Calculated properties

[ωB97M-V/SMD//B3LYP-D4 with 12 explicit outer waters] dication [Hf(C2H2O3)(H2O)6]²⁺ in water, dodecahedral, singlet, ligand bound by 1 alcohol O and 1 carboxyl O; ligand, in any protonation state: glycolate: total IAO charge on the outer water molecules = 0.55 e
[rev-vdW-DF2] the reaction Ni(CH2CHCH2)2* → Ni(CH2CHCH2)(CH2CHCH)* + H* on Ni-terminated δ-Ni2Si(100) (axes b < a < c) precovered with 22.9 Ni per nm², 1.05 nm² cell (remark: the program warned about an electronic state): breaking C-H bond distance at the TS = 1.79 Å, ν‡ (magnitude of the imaginary frequency, fixed slab) = 585 cm⁻¹, net charge on the adsorbate at the saddle point (Bader partitioning) = -0.65 e, ZPE difference between transition state and initial state = -0.18 eV